crystal  symmetry  method  remark  result
Sc2GaF9  P-3m1, No. 164  PET-MAD-S 1.6 (machine-learned potential)  -  shear modulus (Hill average) 46.46 GPa; Young's modulus (Hill average) 121.1 GPa; highest zone-centre vibration of the computed cell 673.8 cm⁻¹; energy of mixing from ScF3 and GaF3 in the Pm-3m structure -4.612 meV/atom; Poisson's ratio (Hill average) 0.303; longitudinal speed of sound in a polycrystal 7.422 km/s
Rb2MnCu2Te4  C2/m  PET-OMat-S (machine-learned potential)  -  shear modulus (Hill average) 9.45 GPa; Young's modulus (Hill average) 24.75 GPa; Poisson's ratio (Hill average) 0.310; longitudinal speed of sound in a polycrystal 2.569 km/s; transverse speed of sound in a polycrystal 1.348 km/s; elastic Debye temperature 143.4 K
Cs2InCrCl6  Fm-3m, No. 225  GGA-PBEsol  not the ground state  shear modulus (Hill average) 10.89 GPa; Young's modulus (Hill average) 28.28 GPa; elastic constant C11 51.03 GPa; elastic constant C12 9.50 GPa; elastic constant C44 6.85 GPa; largest spin moment on one atom 2.782 μB
BaBePH  P3m1  PET-MAD-S 1.6 (machine-learned potential)  -  shear modulus (Hill average) 43.99 GPa; Young's modulus (Hill average) 106.3 GPa; elastic constant C11 122.2 GPa; elastic constant C12 24.30 GPa; elastic constant C13 36.75 GPa; elastic constant C33 107.2 GPa
AuInTe2  Pccm, No. 49  PET-OMat-S+D3(BJ) (machine-learned potential)  doubtful: it relaxed to a cell whose proportions differ from the given one's by over 8%  shear modulus (Hill average) 11.74 GPa; Young's modulus (Hill average) 29.69 GPa; Poisson's ratio (Hill average) 0.264
CuAl2Se4  I-42m, No. 121  PET-OMat-S (machine-learned potential)  -  shear modulus (Hill average) 20.66 GPa; Young's modulus (Hill average) 51.61 GPa; elastic constant C11 53.78 GPa; elastic constant C12 32.46 GPa; elastic constant C13 21.53 GPa; elastic constant C33 51.22 GPa
MnNiF6  R-3, No. 148  GGA-PBEsol  -  shear modulus (Hill average) 38.93 GPa; Young's modulus (Hill average) 86.30 GPa; elastic constant C11 76.91 GPa; elastic constant C12 -12.42 GPa; elastic constant C13 32.78 GPa; elastic constant C33 110.8 GPa
Mg3ZnC4N8  C2, No. 5  PET-OMat-S (machine-learned potential)  -  shear modulus (Hill average) 17.62 GPa; Young's modulus (Hill average) 48.26 GPa; highest zone-centre vibration of the computed cell 2112 cm⁻¹; energy of mixing from ZnCN2 and MgCN2 in the I-42d structure 0.760 meV/atom; Poisson's ratio (Hill average) 0.369; longitudinal speed of sound in a polycrystal 6.228 km/s
CoPS  Pca2_1, No. 29  r2SCAN meta-GGA  -  shear modulus (Hill average) 138.2 GPa; Young's modulus (Hill average) 321.2 GPa; Poisson's ratio (Hill average) 0.162; longitudinal speed of sound in a polycrystal 8.172 km/s; transverse speed of sound in a polycrystal 5.188 km/s
Al2Ga2PAs2Sb  P1  GFN1-xTB (tight binding)  -  shear modulus (Hill average) 28.43 GPa; Young's modulus (Hill average) 74.30 GPa; highest zone-centre vibration of the computed cell 388.5 cm⁻¹; energy of mixing from Ga4PAs2Sb and Al4PAs2Sb in the I-4 structure -35.45 meV/atom; Poisson's ratio (Hill average) 0.307; Vickers hardness (empirical estimate) 4.293 GPa
Ta3Pt  Pm-3n  EAM (force field)  -  shear modulus (Hill average) 51.15 GPa; Young's modulus (Hill average) 140.0 GPa; elastic constant C11 301.0 GPa; elastic constant C12 115.0 GPa; elastic constant C44 33.49 GPa; highest zone-centre vibration of the computed cell 213.5 cm⁻¹
ZrTaCo2Ni2  Imm2  EAM (force field)  -  shear modulus (Hill average) 67.21 GPa; Young's modulus (Hill average) 177.6 GPa; highest zone-centre vibration of the computed cell 398.4 cm⁻¹; energy of mixing from ZrTaCo4 and ZrTaNi4 in the F-43m structure 1.171 meV/atom; Poisson's ratio (Hill average) 0.322; longitudinal speed of sound in a polycrystal 4.908 km/s